[rev-vdW-DF2] Ba2CuN2 [No. 139] (remark: doubtful: it includes the strain energy of another functional's geometry): heat of formation = -0.45 eV/atom
[HSE06] AgCuAl4 [No. 156] (remark: doubtful: it includes the strain energy of another functional's geometry): heat of formation = -0.02 eV/atom
[PBEsol] Ba2SrCaTe4 [No. 139]: heat of formation = -1.70 eV/atom
[vdW-DF-C09] gallium orthoniobate [No. 30] (remark: doubtful: it includes the strain energy of another functional's geometry): heat of formation = -2.55 eV/atom